Simulation summary

compound & symmetry & method & remark & theoretical band gap [eV] \\
\hline
BiAlO$_3$ & P4mm & HSE06 hybrid DFT & - & 2.95 \\
Zr5Mn4Rh & P4/mmm & r2SCAN meta-GGA & - & 0.00 \\
Hf4InGaC2 & P-6m2 & r2SCAN meta-GGA & - & 0.00 \\
Sb(SH)S & Pnma & HSE06 hybrid DFT & - & 2.41 \\
Fr$_2$NaNpCl$_6$ & Fm$\bar{3}$m & r2SCAN+rVV10 & - & 1.91 \\
FeCr$_2$TiO$_6$ & P1 & HSE06 hybrid DFT & - & 2.14 \\
Li2Mn2Cl7 & C2/m & HSE06 hybrid DFT & - & 0.99 \\
YVPt2Sn2 & Pmn21 & HSE06 hybrid DFT & - & 0.83 \\
Y$_2$AgF$_7$ & R$\bar{3}$m & r2SCAN meta-GGA & - & 3.13 \\
C$_{17}$H$_{14}$AgClN$_2$O$_5$ & P2$_1$/m & HSE06 hybrid DFT & - & 2.66 \\
Au$_4$InSn$_2$Sb & I4/mmm & HSE06 hybrid DFT & - & 0.00 \\
CsRb$_4$CuO$_2$Se & P4/mmm & HSE06 hybrid DFT & - & 2.27 \\
CsNdS$_4$ & P4/nbm & HSE06 hybrid DFT & 4f levels left out & 2.05 \\
Bi$_3$CuO$_6$ & Cmc2$_1$ & HSE06 hybrid DFT & - & 0.00 \\
Rb$_2$SiTe$_2$S & P$\bar{1}$ & HSE06 hybrid DFT & - & 2.73 \\
TlGeCl$_3$ & P2$_1$/m & r2SCAN+rVV10 & - & 3.48 \\
La2Rh2AsPO2 & P4mm & HSE06 hybrid DFT & - & 0.00 \\
RbPbCl$_3$ & R$\bar{3}$ & HSE06 hybrid DFT & - & 4.60 \\
Hf$_3$Se$_2$ & I4/mmm & HSE06 hybrid DFT & - & 0.00 \\
Tl$_2$CeBiS$_4$ & P2/m & HSE06 hybrid DFT & - & 1.49 \\
Pb$_2$Y$_2$O$_7$ & Fd$\bar{3}$m & HSE06 hybrid DFT & - & 2.32 \\
EuBiO$_2$I & P2$_1$/m & HSE06 hybrid DFT & - & 1.68 \\
Cs$_3$RbTl$_2$F$_6$ & C2/m & HSE06 hybrid DFT & - & 5.11 \\
YScOSe$_2$ & P4/nmm & HSE06 hybrid DFT & - & 0.51 \\